Formula	Space group	System	Method	Remark	Electron affinity [eV]
Ti$_{2}$Se$_{3}$	#167	(10$\bar{1}$1) face, slab thickness = 5.2 Å	PBEsol	-	4.7
TlNO$_{2}$	#152	(10$\bar{1}$0) face, slab thickness = 11.1 Å	LDA	-	3.8
LaGaSe$_{2}$	#26	(1 1 0) face, slab thickness = 10.2 Å	HSE06	-	3.3
In$_{2}$Ga$_{2}$AsSb$_{3}$	#156	(11$\bar{2}$0) face, slab thickness = 4.4 Å	r2SCAN+D3(BJ)	-	3.7
Cd4ZnS4Te	I-4m2	(100) surface, 8.3 Å film	PBEsol	-	4.2
Rb2AgAuH6	I4/mmm	(100) surface, 5.8 Å film	PBEsol	-	1.9
SnSi$_{6}$C	#8	(0 1 0) face, slab thickness = 5.5 Å	TPSS	-	4.7
K$_{2}$NaNbSe$_{4}$	-	(100)-oriented film, film thickness ~12 Å, plane indexed on the ordered lattice, Te replacing the outermost Se atoms	TM	-	4.2
β-SrCN$_{2}$	-	(10$\bar{1}$0) face, slab thickness = 4.6 Å	HSE06	-	2.0
Hf3N4	C2/m	(001) surface, 16.2 Å film	r2SCAN+rVV10	-	4.1
HfTiSnS6	-	isolated sheet	PBEsol	doubtful	5.9
NiF$_{3}$	#148	(11$\bar{2}$0) face, slab thickness = 9.6 Å	r2SCAN	-	8.7
RbClF	#139	(1 1 0) face, slab thickness = 8.4 Å	MS-PBEl	-	2.3
TiMoS$_{4}$	#8	nanosheet, 2-layer	LDA	-	6.2
SbTeBr	#156	nanosheet, 2-layer	N12	doubtful	5.6
CsRbH$_{2}$Cl$_{4}$	#97	(1 0 0) face, slab thickness = 7.2 Å	LDA	-	2.2
NaAg$_{2}$TlSe$_{2}$	#164	(11$\bar{2}$0) face, slab thickness = 8.9 Å	HSE06	-	3.4
La2AsSb	P4/mmm	(110) surface, 9.4 Å film	r2SCAN+D3(BJ)-ATM	-	3.8
ordered Cd$_{0.25}$Hg$_{0.75}$Te	#160	(11$\bar{2}$0) face, slab thickness = 4.6 Å	LDA	-	3.6
K$_{3}$CrH$_{6}$	#225	(1 1 0) face, slab thickness = 5.9 Å	HSE12s	-	1.3
ZnTiO3	Cmc21	(010) surface, 13.7 Å film	PBEsol	-	3.9
ordered GeSe$_{0.5}$Te$_{0.5}$	#8	(0 1 0) face, slab thickness = 8.1 Å	vdW-DF3-opt2	-	4.3
ordered Hg$_{0.5}$Zn$_{0.5}$Te	#122	(1 1 0) face, slab thickness = 13.4 Å	HSE06	-	3.9
Mg$_{2}$AuGaSe$_{4}$	#121	(1 0 0) face, slab thickness = 11.9 Å	HSE06	-	4.5
CrGeO4	I41md	(100) surface, 9.3 Å film	HSE06	doubtful	6.4
CuIn$_{2}$PSe$_{2}$	#119	(1 0 0) face, slab thickness = 10.3 Å	r2SCAN	-	4.4
RbK4F5	C2/m	(010) surface, 7.6 Å film	LDA	-	1.2
HfZr2S6	P-31m	sheet, 1 layer	LDA	-	5.5
ordered SnS$_{1.5}$Se$_{0.5}$	#8	nanosheet, 2-layer	r2SCAN	doubtful	5.4
YBO$_{2}$Se	#36	(1 0 0) face, slab thickness = 11.2 Å	revTPSS	-	2.3
Sr$_{2}$Sc$_{2}$O$_{5}$	#12	(0 1 0) face, slab thickness = 4.1 Å	HISS	-	1.2
Ge4Si	C2/m	(100) surface, 17.2 Å film, hydrogen-capped	vdW-DF	-	3.7